First-principles data

When B1 ClLi is calculated with PET-OMAD, Reuss's bound at 300 K, on a structure that the potential relaxed and DFT didn't, the bulk elastic modulus is 26 GPa. In experiments on it, the bulk modulus is 29.8 GPa (rocksalt, 293 K). When hauerite (MnS2) is calculated with BEEF-vdW, the bulk elastic modulus is 55 GPa. In experiments on it, the bulk modulus is 76 GPa (hauerite, powder, isothermal, static compression). We ran r²SCAN0, Reuss's bound, as under hydrostatic pressure on monoclinic ZrO2 [P21/c] and found that its bulk elastic modulus is 187 GPa. In experiments on it, the bulk modulus is 210 GPa (ZrO2 type, 7-coordinated). When orthorhombic Ca2CuO3 [Immm, No. 71] is calculated with PBE, Reuss's bound, as under hydrostatic pressure, the bulk elastic modulus is 106 GPa. When ClNa is calculated with r2SCAN, the bulk elastic modulus is 28 GPa. In experiments on ClNa (Fm-3m), the bulk modulus is 24.1 GPa. When α-BeH2 [Ibam, No. 72] is calculated with r²SCAN+rVV10, Reuss's bound, as under hydrostatic pressure, the bulk elastic modulus is 28 GPa. We ran optB86b-vdW on antifluorite BBe2 [Fm-3m, No. 225] and found that its bulk elastic modulus is 147 GPa. In experiments on BBe2 (Fm-3m), the bulk modulus is 124 GPa (298 K, adiabatic). We ran B3LYP, Reuss's bound, as under hydrostatic pressure on layered CoLiO2 and found that its bulk elastic modulus is 152 GPa. In experiments on CoLiO2 (R-3m), the bulk modulus is 149.2 GPa.